Computed values

r2SCAN predicts that an Au substitutional on Ga in InGaZnO4 [#10] (cation-ordered structure, total magnetic moment 1 μB for q = +1 and 0 μB for q = 0) has a generalized coordinate change ΔQ, charge states +1/0 of 2.25 amu^½ Å and a maximum atomic displacement between charge states +1 and 0 of 0.18 Å.